When the (010) surface plane of Cu16 Ge6 Ni1 Zn1 [Pm] (spin-restricted) is calculated with r2SCAN, the surface energy is 1.07 J/m².

We ran r2SCAN on the (001) surface plane of Bi1 La3 Ni1 [Pnma] (spin-restricted) and found that its surface energy is 0.74 J/m².

We ran r2SCAN on the (21-31) surface plane of Co1 Fe1 P1 [P-62m] and found that its surface energy is 1.85 J/m².

We ran r2SCAN on the (0001) surface of Ti5Pd2C4 [R-3m] and found that its surface energy is 0.98 J/m².

We ran r2SCAN on the (100) surface of Ba23HfN8F24 [Cm] (remark: may be polar) and found that its surface energy is 0.35 J/m².

We ran PBEsol on the (110) surface of AcRhSi3 [I4mm] and found that its surface energy is 1.34 J/m².

When the (100) surface plane of Ni2 P1 Si1 Sr2 [Cmc2_1] (spin-restricted) is calculated with r2SCAN, the surface energy is 0.71 J/m².

We ran r2SCAN on the (10-12) surface of HfTi2 [P6/mmm] and found that its surface energy is 2.12 J/m².